First-principles data

compound & system & method & remark & bulk modulus K (VRH) [GPa] & Hill shear modulus, G$_{H}$ [GPa] \\
\hline
tetragonal (P42/nmc) HfO2 with In on 12.5% of the cation sites and Ta on 12.5% of the cation sites & stress-free, one quasi-random Hf24In4Ta4O64 cell & r2SCAN+rVV10 & not checked against measurements; the tetragonal cell is distorted, and is tetragonal only on average & 165 & 51 \\